RPBE predicts that fcc Ir Σ7 (321)[-111] symmetrical tilt boundary containing Ag (areal solute density 1/0.83 nm⁻²) (remark: the same calculation in r2SCAN missed its lab check) has a segregation energy from a substitutional site in bulk Ir (negative if bound) (most stable site) of -0.40 eV.